Calculated properties

Pt₃S₂Se₂Te₂ [P3m1], As at the S position (site 2 of 2), substitution level 1/8 by HSE06+D3(BJ) (remark: doubtful: it includes the strain energy of another functional's geometry) => substitution energy E_sub -0.34 eV
Zr₃CN₂ [P6̄m2], P at the N position (site 1 of 2), substitution level 1/12 by DFT-PBEsol => substitution energy E_sub 2.86 eV
BeCd4Te5 [Cm], S substituting for Te (next to 1 Be), 1 in 15 by DFT (LDA) (remark: doubtful: it includes the strain energy of another functional's geometry) => substitution energy E_sub -0.70 eV
L12 Pd₃Sn, Fe at the Pd position, substitution level 1/24 by rSCAN (remark: doubtful: it includes the strain energy of another functional's geometry) => substitution energy E_sub 1.05 eV
Cd₅SeTe₄ [I4̄m2], As at the Te position (site 2 of 2), substitution level 1/12 by DFT-HSE06 (remark: doubtful: it includes the strain energy of another functional's geometry) => substitution energy E_sub 2.03 eV
Mg₅Zn₂In [Fmmm], Cd at the In position, substitution level 1/4 by DFT-PBEsol => substitution energy E_sub 0.03 eV
Ba₆HfO₈ [Fm3̄m], Sr at the Ba position, substitution level 1/12 by PET-OMat-S (machine-learned potential) => substitution energy E_sub -0.34 eV
CrPd6Zn [Pmmm], Au substituting for Zn, 1 in 4 by SevenNet-0 (machine-learned potential) => substitution energy E_sub 1.20 eV
Zr₂Si₂TeSe [P4mm], As at the Si position, substitution level 1/8 by r2SCAN+rVV10 => substitution energy E_sub -0.21 eV
NiAl₂O₄ [I4₁/amd], Sn at the Ni position, substitution level 1/4 by DFT-r2SCAN (remark: doubtful: it includes the strain energy of another functional's geometry) => substitution energy E_sub 0.27 eV
InGa₄N₅ [Cm], Mn at the Ga position (site 3 of 4), substitution level 1/12 by PET-OMat-S (machine-learned potential) => substitution energy E_sub 1.53 eV
La₃Ir₂ [R3̄], Gd at the La position (14-fold site), substitution level 1/18 by DFT-r2SCAN => substitution energy E_sub -0.16 eV